{"formula": "Si_3≡Si• defect near the interface of the Al-doped HfO2/SiO2/Si(001) stack", "case": "distance from interface 1 0.7 Å, within Si, upper (001) face adjoining SiO2", "xc": "TASK", "remark": "one site in one model; the same calculation in HSE06 failed its lab check", "transition level above valence band of Si (0/-1) [eV]": 0.69}
{"formula": "SiO2 on (001) silicon", "case": "Si dangling bond (backed by three Si, a model of the Pb1 centre) near the interface, 0.7 angstroms inside the silicon from interface 2", "xc": "TASK", "remark": "one site in one model; the same calculation in HSE06 failed its lab check", "transition level above valence band of Si (0/-1) [eV]": 0.72}